First-principles data

amorphous Ga-Zn-O with Ga:Zn = 2:1, O atom (bonded to 2 Ga and 2 Zn at 1.85 to 2.36 Å), defect-free quenched configuration #3 by r2SCAN meta-GGA (remark: such values missed their lab check; a learned potential made the glass) => ¹⁷O quadrupole coupling C_Q (eQV_zz/h) -4.22 MHz, asymmetry η_Q of the quadrupole coupling tensor 0.62
amorphous InGaZnO_x (In/Ga/Zn molar ratio 1/3/6), O atom (bonded to 1 In, 1 Ga and 1 Zn; 2.71 Å from the defect) at an O vacancy holding two H (charge +2; as one H on metal and a hydroxyl; the missing O was bonded to 3 In and 1 Zn; nearest metals In at 2.2 Å, In at 2.4 Å, Zn at 2.5 Å, In at 3.1 Å and In at 3.2 Å) by LAK on r2SCAN geometries (remark: such values missed their lab check; a learned potential made the glass) => ¹⁷O quadrupole coupling C_Q (eQV_zz/h) 3.10 MHz
amorphous InGaZnO₄ with a low mass density of 5.24 g cm⁻³, O atom (bonded to 3 Ga; 2.83 Å from the defect) at an O vacancy with one H 2.5 Å away (charge -1; as H on metal; the missing O was bonded to 1 In and 2 Zn; the metals nearest to the vacant site are Zn at 1.2 Å, In at 1.9 Å, Zn at 2.8 Å, Ga at 3.1 Å and Ga at 3.4 Å) by LAK on r2SCAN geometries (remark: such values missed their lab check; a learned potential made the glass; metals trap two of the electrons, and in HSE06 such forms are almost never as stable as charge +1) => ¹⁷O quadrupole coupling C_Q (eQV_zz/h) 4.96 MHz
amorphous Ga-Zn-O with Ga:Zn = 1:2, O atom (bonded to 1 Ga and 2 Zn; to 1 Ga and 3 Zn without the defect; 3.39 Å from the defect) at an O vacancy with one H 3.9 Å away (charge -1; as H on metal; the missing O was bonded to 1 Ga and 3 Zn; the metals nearest to the vacant site are Zn at 1.5 Å, Zn at 1.6 Å, Zn at 1.8 Å, Zn at 2.0 Å and Zn at 3.3 Å) by HSE06 on r2SCAN geometries (remark: such values missed their lab check; a learned potential made the glass; metals trap two of the electrons, and in HSE06 such forms are almost never as stable as charge +1) => ¹⁷O quadrupole coupling C_Q (eQV_zz/h) 5.06 MHz
amorphous In-Ga-O with In:Ga = 2:1, O atom (bonded to 4 In; 3.87 Å from the defect) at interstitial H (charge -1; as a hydroxyl; nearest metals In at 2.8 Å, In at 2.8 Å, In at 3.0 Å, In at 3.0 Å and In at 3.2 Å) by HSE06 on r2SCAN geometries (remark: such values missed their lab check; a learned potential made the glass; metals trap two of the electrons, and in HSE06 such forms are almost never as stable as charge +1; includes a lasting rearrangement of the glass) => ¹⁷O quadrupole coupling C_Q (eQV_zz/h) 1.51 MHz
amorphous InGaZnO_x (In/Ga/Zn molar ratio 1/4/1), O atom (bonded to 2 Ga and 2 Zn at 1.87 to 2.39 Å), defect-free quenched configuration #8 by HSE06 on r2SCAN geometries (remark: such values missed their lab check; a learned potential made the glass) => ¹⁷O quadrupole coupling C_Q (eQV_zz/h) 4.62 MHz
amorphous In-Zn-O with In:Zn = 1:2, O atom (bonded to 1 In and 3 Zn; 3.54 Å from the defect) at an O vacancy (charge +2; the missing O was bonded to 4 Zn; nearest metals Zn at 2.0 Å, Zn at 2.1 Å, Zn at 2.3 Å, Zn at 2.5 Å and Zn at 3.5 Å) by HSE06 on r2SCAN geometries (remark: such values missed their lab check; a learned potential made the glass; includes a lasting rearrangement of the glass) => ¹⁷O quadrupole coupling C_Q (eQV_zz/h) -1.68 MHz
amorphous In-Ga-Zn oxide (In:Ga:Zn = 2:3:1), O atom (bonded to 2 In and 2 Ga; 2.87 Å from the defect) at interstitial H (charge -1; as a hydroxyl; nearest metals Zn at 2.2 Å, In at 2.4 Å, In at 2.6 Å, In at 2.8 Å and Ga at 3.3 Å) by LAK on r2SCAN geometries (remark: such values missed their lab check; a learned potential made the glass; metals trap two of the electrons, and in HSE06 such forms are almost never as stable as charge +1) => ¹⁷O quadrupole coupling C_Q (eQV_zz/h) 2.35 MHz
amorphous In-Ga-O with In:Ga = 1:5, O atom (bonded to 3 Ga; 2.88 Å from the defect) at interstitial H (charge +1; as a hydroxyl; nearest metals Ga at 2.3 Å, Ga at 2.5 Å, In at 2.5 Å, Ga at 2.6 Å and Ga at 3.0 Å) by r2SCAN meta-GGA (remark: such values missed their lab check; a learned potential made the glass) => ¹⁷O quadrupole coupling C_Q (eQV_zz/h) 5.58 MHz, asymmetry η_Q of the quadrupole coupling tensor 0.32
amorphous Ga-Zn-O with Ga:Zn = 5:1, O atom (bonded to 2 Ga and 1 Zn; 2.76 Å from the defect) at an O vacancy holding two H (charge 0; as two H on metals; the missing O was bonded to 3 Ga; nearest metals Ga at 1.7 Å, Ga at 1.9 Å, Ga at 2.0 Å, Ga at 3.2 Å and Zn at 3.2 Å) by r2SCAN meta-GGA (remark: such values missed their lab check; a learned potential made the glass; includes a lasting rearrangement of the glass) => ¹⁷O quadrupole coupling C_Q (eQV_zz/h) 5.52 MHz, asymmetry η_Q of the quadrupole coupling tensor 0.79
amorphous InGaZnO_x (In/Ga/Zn molar ratio 3/2/1), O atom (bonded to 2 In and 1 Ga; to 2 In and 2 Ga without the defect; 3.34 Å from the defect) at an O vacancy (charge +2; the missing O was bonded to 3 In; nearest metals In at 2.0 Å, In at 2.3 Å, In at 2.4 Å, Ga at 3.1 Å and Ga at 3.4 Å) by HSE06 on r2SCAN geometries (remark: such values missed their lab check; a learned potential made the glass) => ¹⁷O quadrupole coupling C_Q (eQV_zz/h) 3.56 MHz
amorphous Ga-Zn-O with Ga:Zn = 1:5, O atom (bonded to 1 Ga and 3 Zn at 1.85 to 2.40 Å), defect-free quenched configuration #5 by r2SCAN meta-GGA (remark: such values missed their lab check; a learned potential made the glass) => ¹⁷O quadrupole coupling C_Q (eQV_zz/h) 3.58 MHz, asymmetry η_Q of the quadrupole coupling tensor 0.68